Relaxed structures from a DFT study of Nb on Hf's site in HfO2 (P21/c)

They can include metastable forms and reference structures, such as a clean host or a free molecule. Learned potentials proposed many of the starting structures, and made any amorphous part.

A periodic cell (Hf47NbO96, charge +1), relaxed in r2SCAN:
144
Lattice="-4.2421 10.3633 -5.2226 4.2421 10.3633 5.2226 11.0983 -5.1817 -5.2226" pbc="T T T"
Hf 7.743 7.56 -8.932
O 6.231 6.439 -7.931
O 6.664 3.924 -7.716
O 6.685 9.103 -7.718
O 8.481 1.738 -7.013
O 3.381 6.903 -7.024
O 8.569 6.943 -6.991
Hf 5.09 2.809 -6.743
Hf -0.015 7.993 -6.745
Hf 5.093 7.991 -6.742
Hf 7.314 0.22 -6.302
Hf 2.197 5.397 -6.312
Hf 7.308 5.388 -6.295
Hf 2.196 10.579 -6.313
Hf 7.284 10.591 -6.323
O 9.062 9.438 -6.074
O 9.043 -0.856 -6.036
O 3.92 4.314 -6.03
O 9.036 4.333 -6.044
O -1.195 9.504 -6.032
O 3.926 9.503 -6.036
O 10.813 6.582 -5.396
O 10.849 -3.846 -5.331
O 5.741 1.344 -5.33
O 10.856 1.342 -5.332
O 0.621 6.514 -5.335
O 5.739 6.521 -5.333
O 0.624 11.698 -5.331
O 5.744 11.696 -5.341
O 10.844 11.688 -5.334
O 6.243 3.862 -5.11
O 1.118 9.029 -5.113
O 6.24 9.032 -5.113
O 8.049 0.862 -4.402
O 2.933 6.047 -4.411
O 8.048 6.049 -4.412
O -2.185 11.23 -4.399
O 2.934 11.228 -4.41
O 8.061 11.211 -4.437
Hf 9.771 -0.217 -4.135
Hf 4.654 4.968 -4.128
Hf 9.759 4.957 -4.131
Hf 4.657 10.143 -4.131
Hf -0.459 10.15 -4.137
Hf 9.783 10.157 -4.112
Hf 9.776 15.326 -4.133
Hf 6.868 2.374 -3.694
Hf 11.985 2.378 -3.7
Hf 1.76 7.556 -3.702
Hf 6.872 7.56 -3.695
Hf 11.992 7.56 -3.693
Hf 1.762 12.728 -3.7
Hf 6.881 12.732 -3.703
Hf 11.989 12.741 -3.694
O 8.614 -1.737 -3.426
O 3.48 3.459 -3.415
O 8.597 3.459 -3.424
O -1.629 8.633 -3.427
O 3.483 8.635 -3.424
O 8.602 8.641 -3.432
O -1.603 13.794 -3.372
O 3.467 13.833 -3.415
O 8.603 13.811 -3.427
O 5.299 1.255 -2.72
O 10.414 1.252 -2.717
O 0.184 6.443 -2.724
O 5.3 6.439 -2.719
O 10.421 6.434 -2.744
O 0.159 11.647 -2.715
O 5.302 11.621 -2.729
O 10.415 11.614 -2.719
O 5.306 16.802 -2.725
O 5.802 -1.257 -2.502
O 0.677 3.929 -2.499
O 5.792 3.924 -2.49
O 10.91 3.918 -2.496
O 0.68 9.121 -2.506
O 5.794 9.107 -2.499
O 10.915 9.112 -2.503
O 5.796 14.284 -2.502
O 0.621 14.252 -2.443
O 2.494 1.726 -1.797
O 7.612 1.73 -1.798
O 12.737 1.701 -1.807
O 2.496 6.908 -1.796
O 7.616 6.908 -1.801
O 12.723 6.911 -1.798
O 2.497 12.087 -1.806
O 7.618 12.08 -1.811
O 2.5 17.278 -1.792
Hf -0.89 2.806 -1.524
Hf 4.218 2.806 -1.518
Hf 9.33 2.813 -1.518
Hf -0.889 7.992 -1.527
Hf 4.218 7.991 -1.522
Hf 9.336 7.99 -1.525
Nb -0.912 13.197 -1.507
Hf 4.224 13.172 -1.525
Hf 1.323 0.214 -1.09
Hf 1.323 5.4 -1.089
Hf 6.438 5.402 -1.084
Hf 11.555 5.395 -1.088
Hf 1.32 10.586 -1.101
Hf 6.437 10.58 -1.088
Hf 1.335 15.773 -1.078
O 3.037 4.304 -0.79
O 8.159 4.32 -0.809
O 13.277 4.311 -0.81
O 3.039 9.506 -0.818
O 8.162 9.497 -0.813
O 3.04 14.676 -0.808
O 4.858 6.515 -0.107
O 9.986 6.516 -0.118
O 4.859 11.697 -0.114
O 0.254 3.841 0.118
O 10.471 3.844 0.114
O 5.354 3.853 0.137
O 0.237 9.047 0.111
O 5.35 9.029 0.113
O 10.477 9.03 0.11
O 0.214 14.196 0.092
O 5.357 14.209 0.111
O 0.246 19.387 0.114
O 2.058 6.032 0.822
O 12.299 6.042 0.814
O 7.178 6.053 0.812
O 2.026 11.218 0.807
O 7.178 11.231 0.808
O 2.051 16.397 0.819
Hf 3.785 4.977 1.087
Hf 8.9 4.966 1.09
Hf 3.777 10.148 1.084
Hf 8.901 10.146 1.087
Hf 3.791 15.328 1.09
Hf 6.006 7.561 1.524
Hf 11.121 7.554 1.521
Hf 6.002 12.736 1.523
O 2.611 8.629 1.797
O 7.726 8.641 1.803
O 2.609 13.816 1.798
O 4.444 6.422 2.502
O 4.422 11.619 2.496
O 4.917 9.106 2.724
Hf 3.351 7.987 3.7

A periodic cell (Hf47NbO96, net moment 1 μB), relaxed in r2SCAN:
144
Lattice="-4.2421 10.3633 -5.2226 4.2421 10.3633 5.2226 11.0983 -5.1817 -5.2226" pbc="T T T"
Hf 7.746 7.56 -8.921
O 6.174 6.438 -7.945
O 6.673 3.925 -7.735
O 6.664 9.109 -7.723
O 8.49 1.727 -7.029
O 3.375 6.903 -7.02
O 8.481 6.911 -7.019
Nb 5.092 2.834 -6.76
Hf -0.02 7.99 -6.744
Hf 5.096 7.99 -6.745
Hf 7.288 0.244 -6.316
Hf 2.197 5.398 -6.31
Hf 7.307 5.396 -6.312
Hf 2.197 10.581 -6.31
Hf 7.31 10.581 -6.314
O 9.021 -0.854 -6.039
O 3.938 4.305 -6.03
O 9.033 4.32 -6.037
O -1.191 9.505 -6.038
O 3.921 9.5 -6.035
O 9.034 9.501 -6.038
O 10.847 -3.845 -5.332
O 5.696 1.341 -5.335
O 10.85 1.337 -5.337
O 0.629 6.514 -5.336
O 5.737 6.517 -5.334
O 10.849 6.517 -5.334
O 0.626 11.699 -5.333
O 5.738 11.697 -5.333
O 10.852 11.698 -5.337
O 6.221 3.846 -5.123
O 1.118 9.027 -5.109
O 6.232 9.028 -5.11
O 8.035 0.871 -4.417
O 2.937 6.038 -4.412
O 8.043 6.04 -4.41
O -2.182 11.226 -4.407
O 2.938 11.226 -4.408
O 8.05 11.23 -4.415
Hf 9.762 -0.214 -4.142
Hf 4.662 4.965 -4.127
Hf 9.769 4.963 -4.134
Hf -0.456 10.147 -4.134
Hf 4.661 10.146 -4.134
Hf 9.772 10.147 -4.134
Hf 9.782 15.335 -4.135
Hf 6.865 2.376 -3.706
Hf 11.987 2.374 -3.7
Hf 1.764 7.555 -3.7
Hf 6.875 7.556 -3.698
Hf 11.985 7.556 -3.697
Hf 1.763 12.737 -3.698
Hf 6.88 12.73 -3.69
Hf 11.983 12.737 -3.697
O 8.596 -1.729 -3.426
O 3.483 3.455 -3.42
O 8.593 3.453 -3.426
O -1.626 8.635 -3.428
O 3.488 8.633 -3.426
O 8.597 8.636 -3.424
O -1.628 13.817 -3.425
O 3.491 13.815 -3.422
O 8.633 13.795 -3.399
O 5.301 1.255 -2.721
O 10.411 1.256 -2.727
O 0.191 6.438 -2.726
O 5.304 6.438 -2.721
O 10.414 6.436 -2.723
O 0.189 11.62 -2.722
O 5.316 11.622 -2.721
O 10.409 11.624 -2.731
O 5.304 16.797 -2.72
O 5.798 -1.258 -2.497
O 0.679 3.927 -2.497
O 5.798 3.927 -2.501
O 10.906 3.925 -2.497
O 0.685 9.108 -2.499
O 5.796 9.109 -2.498
O 10.905 9.114 -2.498
O 0.683 14.289 -2.499
O 5.806 14.286 -2.495
O 2.498 1.731 -1.794
O 7.611 1.727 -1.802
O 12.725 1.728 -1.801
O 2.501 6.909 -1.799
O 7.616 6.906 -1.8
O 12.722 6.909 -1.792
O 2.502 12.091 -1.797
O 7.647 12.068 -1.8
O 2.499 17.273 -1.796
Hf -0.899 2.816 -1.521
Hf 4.222 2.808 -1.522
Hf 9.334 2.804 -1.524
Hf -0.891 7.991 -1.527
Hf 4.225 7.991 -1.522
Hf 9.339 7.99 -1.522
Hf -0.891 13.171 -1.522
Hf 4.225 13.171 -1.52
Hf 1.324 0.218 -1.088
Hf 1.325 5.4 -1.088
Hf 6.443 5.399 -1.086
Hf 11.551 5.395 -1.084
Hf 1.325 10.581 -1.086
Hf 6.448 10.582 -1.084
Hf 1.326 15.762 -1.087
O 3.05 4.32 -0.812
O 8.168 4.318 -0.811
O 13.271 4.311 -0.802
O 3.049 9.501 -0.813
O 8.156 9.484 -0.803
O 3.052 14.682 -0.813
O 4.869 6.516 -0.112
O 9.983 6.516 -0.11
O 4.865 11.699 -0.112
O 0.239 3.849 0.112
O 5.362 3.846 0.112
O 10.48 3.841 0.12
O 0.245 9.029 0.113
O 5.359 9.027 0.113
O 10.472 9.032 0.113
O 0.246 14.209 0.113
O 5.362 14.21 0.114
O 0.249 19.394 0.108
O 2.064 6.046 0.813
O 7.18 6.042 0.815
O 12.286 6.032 0.824
O 2.062 11.227 0.815
O 7.169 11.221 0.82
O 2.064 16.407 0.812
Hf 3.789 4.965 1.088
Hf 8.905 4.961 1.09
Hf 3.788 10.148 1.088
Hf 8.899 10.147 1.088
Hf 3.786 15.329 1.089
Hf 6.005 7.555 1.524
Hf 11.115 7.556 1.523
Hf 6.002 12.738 1.527
O 2.611 8.639 1.801
O 7.727 8.632 1.803
O 2.612 13.816 1.799
O 4.431 6.438 2.498
O 4.428 11.62 2.502
O 4.924 9.108 2.723
Hf 3.352 7.989 3.699

A periodic cell (Hf47NbO96, charge -1, net moment 2 μB), relaxed in r2SCAN:
144
Lattice="-4.2421 10.3633 -5.2226 4.2421 10.3633 5.2226 11.0983 -5.1817 -5.2226" pbc="T T T"
Hf 7.742 7.552 -8.918
O 6.158 6.449 -7.944
O 6.759 3.95 -7.784
O 6.669 9.11 -7.72
O 8.504 1.723 -7.03
O 3.357 6.938 -7.013
O 8.477 6.909 -7.021
Nb 5.142 2.814 -6.769
Hf -0.016 7.987 -6.748
Hf 5.093 7.993 -6.743
Hf 7.293 0.243 -6.308
Hf 2.216 5.393 -6.301
Hf 7.289 5.379 -6.32
Hf 2.195 10.585 -6.307
Hf 7.311 10.585 -6.308
O 9.029 -0.862 -6.034
O 9.045 4.326 -6.044
O 3.904 4.361 -6.016
O -1.186 9.508 -6.044
O 3.924 9.512 -6.035
O 9.034 9.5 -6.04
O 10.854 -3.842 -5.334
O 5.741 1.29 -5.281
O 10.858 1.339 -5.335
O 0.617 6.523 -5.329
O 5.737 6.524 -5.336
O 10.853 6.52 -5.333
O 0.622 11.701 -5.325
O 5.742 11.7 -5.332
O 10.851 11.698 -5.341
O 6.274 3.867 -5.106
O 1.121 9.032 -5.111
O 6.233 9.032 -5.109
O 8.072 0.885 -4.417
O 2.926 6.053 -4.391
O 8.055 6.05 -4.413
O -2.183 11.217 -4.405
O 2.934 11.229 -4.405
O 8.058 11.232 -4.413
Hf 4.646 4.942 -4.16
Hf 9.77 -0.215 -4.139
Hf 9.765 4.962 -4.138
Hf -0.456 10.144 -4.135
Hf 9.776 10.14 -4.129
Hf 4.663 10.151 -4.132
Hf 9.782 15.324 -4.128
Hf 6.862 2.373 -3.71
Hf 11.987 2.376 -3.698
Hf 6.872 7.547 -3.703
Hf 1.758 7.559 -3.698
Hf 11.986 7.554 -3.694
Hf 1.759 12.738 -3.694
Hf 6.893 12.74 -3.675
Hf 11.981 12.738 -3.695
O 8.597 -1.719 -3.422
O 3.471 3.453 -3.409
O 8.6 3.453 -3.424
O -1.603 8.615 -3.443
O 3.487 8.639 -3.425
O 8.596 8.635 -3.422
O -1.627 13.811 -3.429
O 3.481 13.818 -3.423
O 8.601 13.841 -3.423
O 5.292 1.26 -2.703
O 10.418 1.256 -2.722
O 0.195 6.435 -2.721
O 5.301 6.435 -2.727
O 10.416 6.43 -2.723
O 0.186 11.618 -2.72
O 5.291 11.623 -2.726
O 10.441 11.582 -2.735
O 5.299 16.804 -2.73
O 5.795 -1.247 -2.498
O 0.679 3.926 -2.494
O 5.791 3.918 -2.5
O 10.912 3.921 -2.495
O 0.688 9.113 -2.496
O 5.799 9.112 -2.501
O 10.91 9.092 -2.491
O 0.678 14.289 -2.497
O 5.79 14.293 -2.497
O 2.492 1.734 -1.787
O 7.613 1.726 -1.802
O 12.728 1.73 -1.799
O 2.496 6.92 -1.788
O 7.612 6.903 -1.8
O 12.728 6.905 -1.798
O 2.496 12.095 -1.794
O 7.605 12.08 -1.799
O 2.497 17.275 -1.796
Hf -0.896 2.814 -1.52
Hf 4.221 2.807 -1.52
Hf 9.336 2.806 -1.523
Hf -0.891 7.991 -1.528
Hf 4.229 7.989 -1.527
Hf 9.338 7.988 -1.519
Hf -0.899 13.166 -1.522
Hf 4.227 13.172 -1.522
Hf 1.323 0.215 -1.089
Hf 1.327 5.401 -1.088
Hf 6.435 5.395 -1.096
Hf 11.553 5.395 -1.083
Hf 1.326 10.581 -1.084
Hf 6.452 10.592 -1.09
Hf 1.326 15.763 -1.085
O 3.05 4.325 -0.81
O 8.16 4.314 -0.813
O 13.278 4.318 -0.813
O 3.052 9.505 -0.817
O 8.163 9.49 -0.807
O 3.048 14.681 -0.816
O 4.865 6.511 -0.116
O 9.976 6.509 -0.114
O 4.863 11.697 -0.112
O 0.248 3.849 0.114
O 5.359 3.845 0.114
O 10.474 3.847 0.116
O 0.251 9.03 0.115
O 5.355 9.018 0.11
O 10.477 9.016 0.114
O 0.246 14.208 0.115
O 5.351 14.207 0.118
O 0.251 19.387 0.087
O 2.063 6.042 0.82
O 7.174 6.038 0.81
O 12.293 6.052 0.812
O 2.064 11.223 0.816
O 7.165 11.212 0.828
O 2.065 16.401 0.808
Hf 3.788 4.965 1.09
Hf 8.903 4.963 1.09
Hf 3.793 10.145 1.083
Hf 8.909 10.155 1.089
Hf 3.787 15.332 1.087
Hf 6.009 7.555 1.519
Hf 11.117 7.555 1.523
Hf 6.002 12.735 1.525
O 2.616 8.635 1.795
O 7.73 8.623 1.796
O 2.614 13.814 1.798
O 4.432 6.438 2.496
O 4.428 11.617 2.5
O 4.928 9.109 2.715
Hf 3.356 7.991 3.697
